Simulation summary

Compound; System; Functional; Remark; Vacancy exchange barrier with a neighboring Ta vacancy [eV]
Pt on Ta's site in amorphous Ta50Si20N30; mean over sites; r²SCAN; "not checked against measurements; a learned potential made the glass; sites were chosen for an easy hop of the host's atom"; 0.78
Re on Ta's site in amorphous TaN; mean over sites; PBEsol on r2SCAN geometries; "not checked against measurements; a learned potential made the glass; other atoms move most in some hops; the electronic state varies in some hops; sites were chosen for an easy hop of the host's atom"; 1.32
Ru-for-Ta substitution in amorphous Ru50Ta50; site-averaged; r²SCAN; "not checked against measurements; a learned potential made the glass; only 2 sites gave a value; sites were chosen for an easy hop of the host's atom"; 1.66